With harmonic transition-state theory on rev-vdW-DF2, we obtain for the reaction CH3CH2OH* → CH3CH2O* + H* on Ru(0001) precovered with 3.1 Me-amd per nm² (1.59 nm² cell, Me-amd: N,N'-dimethylacetamidinate) (remark: this method missed its lab check on clean surfaces' barriers; any barrier to entering the layer is left out) a decadic logarithm of the reactive sticking coefficient at 300 °C in the absence of blocking by the layer of -5.4.
With r2SCAN, we obtain for a Zn atom (bonded to 4 O; 2.52 Å from the defect) at interstitial H (charge -1; as a hydroxyl; nearest metals Ga at 2.4 Å, Zn at 2.5 Å, Zn at 2.5 Å, Zn at 2.7 Å and Zn at 2.7 Å) in amorphous Ga-Zn mixed oxide with a molar Ga-to-Zn ratio of 1:2 (remark: not checked against measurements; a learned potential made the glass; metals trap two of the electrons, and in HSE06 such forms are almost never as stable as charge +1; includes a lasting rearrangement of the glass; without the cell's charged background, about 0.2 eV higher per unit of positive charge; with the core hole its sign may differ) a Zn 1s XPS binding energy shift (initial-state approximation) referenced to the mean of all Zn sites in the defect-free film of -0.04 eV and an initial-state zinc 1s core-electron binding energy minus that of the same atom without the defect of 0.52 eV.
With r2SCAN, we obtain for an O atom (bonded to 1 In and 2 Ga; 3.01 Å from the defect) at an O vacancy (charge +2; the missing O was bonded to 1 In, 1 Ga and 1 Zn; nearest metals Zn at 2.3 Å, In at 2.4 Å, Ga at 2.6 Å, In at 3.0 Å and In at 3.2 Å) in amorphous InGaZnO_x (In/Ga/Zn molar ratio 2/3/1) (remark: not checked against measurements; a learned potential made the glass; includes a lasting rearrangement of the glass; without the cell's charged background, about 0.2 eV higher per unit of positive charge; with the core hole its sign may differ) an O 1s XPS binding energy shift (initial-state approximation) referenced to the mean of all O sites in the defect-free film of 0.11 eV and an initial-state oxygen 1s core-electron binding energy minus that of the same atom without the defect of -0.06 eV.
With RPBE on r2SCAN geometries, we obtain for hafnium diffusing by the vacancy mechanism in silver (Ag) in Fm$\bar{3}$m, cubic (on Ag's site, paired with a vacancy of Ag) (remark: the same calculation in r2SCAN missed its lab check on differences between solutes) a diffusion activation energy at the equilibrium vacancy concentration of 1.54 eV and an extrinsic diffusion activation energy (fixed vacancy concentration) of 0.90 eV.
Calculations on an adsorbed Ni monomer on Cu(111) stretched biaxially by 3% with PBEsol (remark: the same calculation in r2SCAN+rVV10 missed its lab check on metal adatoms) yield an E$_{ad}$, free-atom reference (negative for exothermic adsorption) of -3.582 eV.
Calculations on manganese replacing iridium in iridium oxide (IrO$_{2}$) in P4$_{2}$/mnm, tetragonal (rich limits set by the pure elements or spontaneous vacancies, ignoring other compounds) with r2SCAN (remark: not checked against measurements) yield a Mn impurity formation energy in the Ir-rich limit, referenced to bulk Mn of -2.93 eV and a Mn impurity formation energy in the O-rich limit, referenced to bulk Mn of -5.79 eV.
With PBEsol, we obtain for the band of the C-C stretch of CH bonded to two C and Ru (mixed with the bend of CH bonded to two C and Ru; the higher in wavenumber of 2 such; 2 modes per cell) at the reacting site after the step Si-H* + RuCp2 → Si-Ru(C5H5)* + CpH on 2×1-reconstructed (100) face of silicon with one hydrogen atom chemisorbed on every dimer atom (1.2 nm² cell) (remark: the product may have lower forms) a harmonic band position averaged over modes with intensities as weights of 1346 cm⁻¹.
With r2SCAN, we obtain for rhodium metal (Rh) in Fm$\bar{3}$m, cubic (in uniaxial strain normal to (110), lateral lattice held) a longitudinal elastic constant C$_{L}$ in the small-strain limit of 521 GPa.
Calculations on gaseous MoF5Cl (name: chloropentafluoromolybdenum) with binary-encounter-Bethe (BEB) theory on G0W0 levels//ωB97X-D3(BJ) (remark: not checked against measurements) yield a total electron-impact ionization cross section Q$_{ion}$(200 eV) of 11.4 Å², a total electron-impact ionization cross section Q$_{ion}$(500 eV) of 7.41 Å² and a total electron-impact ionization cross section Q$_{ion}$(1000 eV) of 4.69 Å².
Calculations on the wet-etch scission of the Si-O linkage of the low-k or silane-monolayer model cluster Si(C(CH$_{3}$)$_{3}$)(OH)$_{2}$-OSiH$_{3}$ by HF in the presence of H$_{3}$O⁺ (3 further explicit waters, etchant at 1 mol/L, its parts already together, an alternative to the lowest path found, associative path) with ωB97M-V/C-PCM//B3LYP-D4 (remark: this method missed its lab check) yield a largest free energy barrier at 25 °C measured from the reactants or any preceding minimum of 74.6 kJ/mol.
Calculations on an ordered monolayer of the thiol C7H8S (R-SH → RS* + ½ H2, R = benzyl) on clean iridium (111) surface (4.49 molecules per nm², 2 per cell) with rev-vdW-DF2 (remark: not checked against measurements) yield a substrate workfunction (WF) before SAM deposition of 5.79 eV.
Calculations on an ordered monolayer of the alkyne C10H18 (R-C≡CH → RCC* + ½ H2, R = octyl) on bare Ni(111) (3.85 molecules per nm², 1 per cell) with BEEF-vdW on rev-vdW-DF2 geometries (remark: not checked against measurements) yield a monolayer formation energy per molecule from the uncoated substrate and the vapor (negative values favorable) of -1.64 eV and a substrate workfunction (WF) before SAM deposition of 5.28 eV.
Calculations on the transition state of the gas-phase oxygen transfer MoBr4 + N2O → MoOBr4 + N2 (singlet path) with ωB97X-D3(BJ) (remark: spin-contaminated) yield a d(N–O) of the breaking bond of 1.48 Å, a Mayer bond order of the scissile nitrogen–oxygen bond of 0.70, an interatomic distance R(Mo-O) of the incipient bond of 1.94 Å and a Mo–O Mayer bond order (forming bond) of 0.86.
With rev-vdW-DF2 on r2SCAN+rVV10 geometries, we obtain for the reaction Si-O + CH3OH → Si-OCH3 + H-O of one molecule with one Si-O bond in Si$_{28}$B$_{6}$P$_{4}$O$_{75}$ glass (a borophosphosilicate with Si, B and P in the atomic proportions 14:3:2) (at one 1.66 Å bond picked for a low transition state, with the attacked Si bonded to 4 O, and the leaving O to 1 P and 1 Si at an angle of 123° to the bond) (remark: barely checked against measurements; the glass is a bond-switching model; other bonds change too; probably about 0.2 eV too low, to judge by coupled cluster on molecules; a higher saddle may lie on the way) an activation energy relative to the molecule's lowest-energy state next to the bond of 0.60 eV.
Calculations on the etch step (*Ge)SiHF2 + HF(g) + H2O(g) → *GeH + H2O(g) + SiHF3(g) (HF breaking the last Si-Ge back bond, with H2O as the proton's relay) on Ge(111):H (1 H per top Ge) (1.25 nm² cell) with HSE06-D3(BJ)//r2SCAN+rVV10 (remark: r2SCAN+rVV10 missed its lab check on barriers; a lower path may exist; other bonds change too) yield an E$_{a}$ (from the adsorbed state) of 1.13 eV, a ΔE$_{TS}$ vs. isolated reactants of 0.43 eV and a reverse barrier from the adsorbed products of 1.85 eV.
Calculations on Re single atom on defective free-standing 1H-MoSe$_{2}$ monolayer with a seven-atom vacancy (1 Mo + its 6 Se neighbours) with HSE06+rVV10 on r2SCAN+rVV10 geometries (remark: the same calculation in r2SCAN+rVV10 missed its lab check; includes a lasting relaxation of the sheet; the empty opening is metastable) yield a relative energy of the permeation transition state (reference: isolated atom) of -5.86 eV and a ΔE$_{TS}$ for passing through the sheet (ref. adatom on pristine sheet) of -4.84 eV.